Computed values

According to PBEsol (partly with r2SCAN force constants) + T-matrix and Boltzmann transport, Zn-site Be in GaInZnO4 [R3m] (ordered model, q = 0, orientational average) (remark: the same calculation in r2SCAN missed its lab check; the real, disordered material conducts heat much less well) has a threshold defect concentration (10% decrease in lattice thermal conductivity κ_lat, 300 K) of 1e+20 cm⁻³.

According to HSE06//r2SCAN+rVV10, initially bare GaN(10-10), after adsorbing 6.1 HBr per nm² (0.99 nm² cell) has an E_vac(modified) − E_vac(unmodified), each relative to the potential deep in the slab of 1.65 eV.

At the rev-vdW-DF2 level, the band of the antisymmetric C-H stretch of CH3 bonded to N (the higher in wavenumber of 2 such; 2 modes per cell) at the reacting site before the step N-Hf(NH2)(NMe2)2* + NH3 → N-Hf(NH2)2(NMe2)* + HNMe2 (earlier: Hf(NMe2)4 binds at N-H and loses NMe2 as HNMe2, then NH3 replaces the grafted group's NMe2 with NH2, releasing HNMe2) on (0001)-oriented β-Si3N4 with 6.0 NH2 and 6.0 NH surface species per nm² (1.5 nm² supercell) (remark: not checked against measurements) shows an infrared band strength per cell for out-of-plane polarisation of 4.0 km/mol.

At the r2SCAN+rVV10 level, the band of the O-H stretch of OH bonded to Si (the lower in wavenumber of 2 such; one mode per cell) at the reacting site after the step Zn-O-H* + HfCl4 → Zn-O-HfCl3* + HCl (earlier: ZnMe2 binds at O-H and loses Me as CH4, then H2O replaces the grafted group's Me with OH, releasing CH4) on α-cristobalite SiO2(101) slab bearing 4.9 single silanols (≡Si-OH) per square nanometer of surface (1.6 nm² supercell) (remark: the product may have lower forms) shows an average length of the stretching bonds of 0.965 angstrom and a Cartesian spring constant between the bonded atoms along the internuclear axis of 48.1 eV/Å².

At the binary-encounter-Bethe (BEB) theory on G0W0 levels//ωB97X-D3(BJ) level, gaseous C7F8 (name: octafluorotoluene) (remark: this method missed its lab check) shows a maximum total ionisation cross section by electron impact of 19.9 Å².

According to r2SCAN+rVV10 on rev-vdW-DF2 geometries, an ordered monolayer of the phosphonic acid C8H19O3P (R-PO(OH)2 → RPO3H* + ½ H2, R = octyl) on clean titanium (0001) surface (3.85 molecules/nm², 2 per cell) (remark: not checked against measurements; r2SCAN+rVV10's magnetism here may be an artefact) has a substrate workfunction (WF) before SAM deposition of 4.62 eV.

At the rev-vdW-DF2 level, the PtSSe-on-PtSe2 bilayer with the PtSSe layer ordered Se-Pt-S upward, in the intermediate stacking midway between AbC AbC and AbC BcA (registry given bottom first, anions in caps, strained to a shared lattice constant a) (remark: not checked against measurements) shows an electrostatic potential offset between vacuum plateaus (top minus bottom) of -693.3 mV.

At the r2SCAN+rVV10 level, a bilayer of GaSe-type GaInSe2 (Se-In-Ga-Se from the bottom) on SnSe2 sliding from AbC AbbA to AbC BccB stacking (registry given bottom first, anions in caps, strained to a shared lattice constant a) (remark: not checked against measurements) shows an interlayer binding energy (in AbC AbbA stacking) of 15.41 meV/Å², a sliding barrier height leaving AbC AbbA stacking of 16.18 meV per unit cell, an area-normalized sliding barrier for sliding away from AbC AbbA stacking of 1.264 meV/Å^2 and a sliding barrier per unit cell out of AbC BccB stacking of 15.48 meV per unit cell.

According to HISS, C on O's site next to interstitial H in β-Ga2O3 [C2/m] (on the O site with 3 Ga neighbours at a mean 1.91 Å, net spin 1 μB at charge 0 and 0 μB at charge -1) (remark: one charge is never the lowest (negative U); the host also self-traps holes; such values missed their lab check) has a FWHM at 0 K of the luminescence from hole capture by a centre of charge -1 of 0.56 eV.

According to HSE06 ΔSCF on r2SCAN+rVV10 geometries, a C atom (in C12H29N3Ta; bonded to 2 H, N and C; one of 4 alike) of the adsorbed product of the step O-H* + Ta(NtBu)(NEt2)3 → O-Ta(NtBu)(NEt2)2* + HNEt2 on hydroxylated m-ZrO2(-111) slab with 4.5 bridge-bonded OH per nm² of surface (adsorbate coverage of 0.75 per nm²) (remark: its lab check passed, but had no case like this; the product may have lower forms) has a BE(C 1s) relative to E_vac of the surface prior to adsorption (single-line experimental calibration) of 290.17 eV.

At the detailed balance with unit sticking on r2SCAN+rVV10//rev-vdW-DF2 level, CoH(PF3)4 adsorbed on Co/Si-terminated CoSi2(110) (remark: the same calculation in rev-vdW-DF2 missed its lab check on binding energies) shows a desorption rate constant at 200 °C, log10(k/s⁻¹) of 11.3, a desorption rate constant at 300 °C, log10(k/s⁻¹) of 12.4 and a desorption rate constant at 400 °C, log10(k/s⁻¹) of 13.0.

At the rev-vdW-DF2 with HSE06 band edges level, Sb-site C in ordered AlSb0.125As0.875 [F-43m] (chemically ordered alloy, elemental reservoirs (Δμ_i = 0 for all species)) (remark: not checked against measurements) shows a defect formation enthalpy with the Fermi energy at midgap of 0.28 eV and an equilibrium charge state for a mid-gap Fermi level of -1 e.

According to LAK on r2SCAN geometries, a Zn atom (bonded to 5 O; 3.92 Å from the defect) at an O vacancy holding one H (charge +1; as H on metal; the missing O was bonded to 1 Ga and 2 Zn; nearest metals Ga at 1.7 Å, Zn at 2.0 Å, Zn at 2.1 Å, Ga at 3.0 Å and Zn at 3.4 Å) in amorphous gallium-zinc oxide (1:2 Ga:Zn) (remark: such values missed their lab check; a learned potential made the glass) has a C_Q(⁶⁷Zn) of 26.8 MHz.

According to RPBE, a single W adatom on Ta(110) with Cr in a quarter of its top layer (remark: not checked against measurements; the added element's arrangement is assumed) has a hopping barrier along the easiest diffusion direction of 1.680 eV and an adatom–surface atom exchange barrier, E_ex of 0.935 eV.

At the r²SCAN level, a Ga atom (bonded to 4 O; 3.91 Å from the defect) at interstitial H (charge -1; as a hydroxyl; nearest metals Ga at 2.4 Å, Ga at 2.4 Å, In at 3.0 Å, In at 3.0 Å and Zn at 3.3 Å) in amorphous In-Ga-Zn oxide (In:Ga:Zn = 3:1:1) (remark: such values missed their lab check; a learned potential made the glass; metals trap two of the electrons, and in HSE06 such forms are almost never as stable as charge +1; includes a lasting rearrangement of the glass; the sign means little, as η is near 1) shows a ⁷¹Ga NMR quadrupolar coupling parameter C_Q of 12.3 MHz and an electric-field-gradient (EFG) asymmetry η of 0.99.

At the r²SCAN level, an O atom (bonded to 2 In and 2 Zn; 3.69 Å from the defect) at interstitial H (charge -1; as H on metal; nearest metals In at 1.7 Å, Zn at 1.8 Å, In at 2.1 Å, In at 3.3 Å and In at 3.4 Å) in amorphous In-Zn oxide (In:Zn = 2:1) (remark: such values missed their lab check; a learned potential made the glass; usually not the lowest form at this charge) shows a ¹⁷O quadrupolar coupling constant C_Q of 2.06 MHz and an electric-field-gradient (EFG) asymmetry η of 0.49.

At the r2SCAN+rVV10 level, rutile-structured TiO2 with Er-for-Ti and F-for-O substitutions (1 and 1, respectively, per 16-f.u. supercell) (lowest-energy configuration found, relaxed to zero stress, space group Cm) (remark: not checked against measurements; the rutile cell can't hold a distortion that may lower it) shows an ECN of Er of 5.9, a maximum displacement of erbium atoms from their ideal sites of 0.21 angstrom, a maximum displacement of oxygen atoms from their ideal sites of 0.30 angstrom and a maximum displacement of fluorine atoms from their ideal sites of 0.12 angstrom.

At the r2SCAN+rVV10 level, the reaction Ge-O + CH3OH → Ge-OCH3 + H-O of one molecule with one Ge-O bond in a-GeO2 (transition state for one 1.75 Å Ge–O bond chosen for a low TS energy, attacked Ge bonded to 4 O, leaving O bonded to 2 Ge with a bond angle of 113°) (remark: a learned potential made the glass; the attacked bond doesn't fully break) shows a Bader effective charge of the Ge being attacked of 2.53 e, a net atomic charge of the leaving O from Bader analysis of -1.25 e, a q_Bader(O of the molecule) of -1.18 e and a Bader charge on the transferred H atom of 0.65 e.

At the optB88-vdW on rev-vdW-DF2 geometries level, an ordered monolayer of the phosphonic acid C11H26NO3P (R-PO(OH)2 → RPO3H* + ½ H2, R = 11-aminoundecyl) on clean TiN(100) surface (remark: this kind of calculation missed its lab check) shows an optimal packing density among 3.2, 3.74 and 4.48 (lowest energy per molecule) of 4.48 molecules/nm².

At the r²SCAN level, Al on Hf's site next to Ca on Hf's site in monoclinic HfO2 [P21/c] (charge -3) (remark: such values missed their lab check, which had only other elements) shows a Hf 4f E_B(defective) − E_B(pristine) in the initial-state picture for an atom 2.8 Å from the defect centre of -1.00 eV and a Hf 4f E_B(defective) − E_B(pristine) in the initial-state picture for an atom 3.0 Å from the defect centre of -0.62 eV.

According to PBEsol (partly with r2SCAN force constants) + T-matrix and Boltzmann transport, Si-site W in 4H-SiC (4H, Si(k) site, charge state +1, 1 unpaired electron, free-carrier scattering neglected, defect concentration 1×10²⁰ cm⁻³, directionally averaged) (remark: the same calculation in r2SCAN missed its lab check on dopants that give free carriers; the defect's scattering is probably a little low; leaves out scattering by the defect's spin or reorientation; rough, as its electronic state depends on the k-points; the force constants are rough; sensitive to a small gap between the defect's levels) has a lattice contribution to the thermal conductivity at 200 K of 113 W/(m K), a lattice contribution to the thermal conductivity at 400 K of 77.7 W/(m K) and a lattice contribution to the thermal conductivity at 600 K of 60.1 W/(m K).

According to r²SCAN, MoSi2 [P6222] (C40 structure, in tension along [0001], other stresses relaxed) (remark: treated as a metal, though r2SCAN gives it a small gap; past the first instability in r2SCAN) has a length of the most stretched Si–Si bond at 15% tensile strain of 2.827 angstrom, a length of the most stretched Si–Si bond at 17.5% tensile strain of 2.875 angstrom, a length of the most stretched Si–Si bond at 20% tensile strain of 2.923 angstrom, a length of the most stretched Si–Si bond at 22.5% tensile strain of 2.973 angstrom, a length of the most stretched Si–Si bond at 25% tensile strain of 3.022 angstrom and a length of the most stretched Si–Si bond at 27.5% tensile strain of 3.072 angstrom.

At the r2SCAN+rVV10 level, a Si atom (bonded to 2 H, and to 3 W of the surface) of intact adsorbed Si2H6 on bare W(110) surface (adsorbate coverage of 0.88 per nm²) (remark: partly dissociated, with a bond stretched by over 18%; at best metastable, as a reacted form is lower) shows a minimum bond distance r_min(Si–H) of 1.48 angstrom, a longest Si–H bond length of 1.71 angstrom, a closest Si–W contact distance to the surface of 2.51 angstrom, a longest Si–W(surf) bond length of 2.58 angstrom and a height above the topmost non-hydrogen atom of the adsorbate-free surface of 1.9 angstrom.

According to r²SCAN, Pd on Mg's site in MgO [Fm-3m] (net spin 1 μB at charge -1 and 0 μB at charge -2) (remark: this method missed its lab check) has a (-2/-1) defect level above the top of the valence band of 5.07 eV and a (-2/-1) defect level below the bottom of the conduction band of 0.63 eV.

At the HSE06 on r2SCAN geometries level, a Ga atom (bonded to 5 O; to 6 O without the defect; 2.35 Å from the defect) at an O vacancy holding one H (charge +1; as H on metal; the missing O was bonded to 3 Ga; nearest metals Ga at 1.7 Å, Ga at 1.9 Å, Ga at 2.4 Å, Ga at 3.6 Å and Ga at 3.8 Å) in a-InGaZnO (In:Ga:Zn = 1:4:1) (remark: such values missed their lab check; a learned potential made the glass) shows a ⁷¹Ga NMR quadrupolar coupling parameter C_Q of 14.8 MHz.

At the binary-encounter-Bethe (BEB) theory on G0W0 levels//ωB97X-D3(BJ) level, gaseous BH2(AsH3) (name: (arsine)dihydridoboron) (remark: not checked against measurements) shows a total electron-impact ionization cross section at 50 eV of 8.76 Å², a total electron-impact ionization cross section at 70 eV of 8.71 Å², a total electron-impact ionization cross section at 100 eV of 8.03 Å², a total electron-impact ionization cross section at 200 eV of 5.88 Å², a total electron-impact ionization cross section at 500 eV of 3.25 Å² and a total electron-impact ionization cross section at 1000 eV of 1.92 Å².

According to DD-RSH-CAM, the Au interstitial in ordered Hf0.5Zr0.5O2 [P-1] (chemically ordered alloy) (remark: a further charge may be stable; a lower state may be missing; the carriers may be the host's own; this method missed its lab check) has a highest stable defect charge state of 3 e and a lowest stable charge state of -1 e.

At the r2SCAN + one-dimensional multiphonon theory with HSE06 coupling level, O-site As in wurtzite ZnO (total spin moment of 0 μB in the +3 charge state and 1 μB in the +2 charge state) (remark: it has rearranged away from the named sites; the same atoms are lower as another defect; a lower electronic state was found; one charge is never the lowest (negative U); one vibration describes it poorly; from an extrapolated curve; other routes probably dominate; such values missed their lab check badly, and real capture can be far faster) shows a direct non-radiative multiphonon capture cross-section for electrons at 300 K, defect initially in charge state +3 of 2.3e-16 cm².

According to r2SCAN+rVV10 on rev-vdW-DF2 geometries, an ordered monolayer of the carboxylic acid C19H38O2 (R-COOH → RCOO* + H*, R = octadecyl, H* on a surface anion) on clean hexagonal La2O3(0001) slab (3.74 molecules/nm², 2 per cell) (remark: not checked against measurements; includes a rearrangement of the surface) has an average reaction energy per adsorbate (uncoated surface and gas as reference, negative = favourable) of -3.68 eV.

At the LAK on r2SCAN geometries level, an O atom (bonded to 2 Ga and 1 Zn; 3.86 Å from the defect) at interstitial H (charge -1; as a hydroxyl; nearest metals Ga at 2.4 Å, Ga at 2.4 Å, In at 2.8 Å, Ga at 2.9 Å and Ga at 3.0 Å) in a-InGaZnO (In:Ga:Zn = 1:2:1) (remark: such values missed their lab check; a learned potential made the glass; it may ionize in a larger cell; metals trap two of the electrons, and in HSE06 such forms are almost never as stable as charge +1; includes a lasting rearrangement of the glass) shows a ¹⁷O quadrupolar coupling constant C_Q of 4.52 MHz.

According to optB88-vdW//rev-vdW-DF2, the dissociation of AlH(CH3)2* into AlH(CH3)* and CH3* on the Al-terminated Al3Ta(110) slab precovered by CH3O at 8.6 per nm² (1.4 nm² surface supercell) (remark: this method puts whole depositions too far uphill; the surface itself rearranges; the layer rearranges into a higher form than its reference, and a lower one may exist; an adsorbed state may be short-lived; the layer rearranges into a lower form than its reference; the layer has a lower arrangement that the search missed) has a reaction energy E_rxn, non-interacting separate adsorbates of 0.14 eV.

According to r2SCAN+rVV10, a free-standing ZrO2 slab (parent phase: monoclinic P21/c, orientation: (001), cation layers: 6) (2×1 cell, bare, 1 Mg and 1 V_O per 54 Å² cell with Mg substituted for Zr, dopants in the middle layers) (remark: not checked against measurements; the doped film is only metastable; the k-mesh can miss a band edge) has a higher of the two faces' vacuum levels minus the valence band edge energy of 8.10 eV, a surface ionization potential on the side where the vacuum level lies lower of 7.85 eV, an E_EA on the high-vacuum-level side of the film of 4.17 eV, an E_vac − E_CBM on the side where the vacuum level is lower of 3.92 eV and a computed band gap E_g (counting any surface states) of 3.93 eV.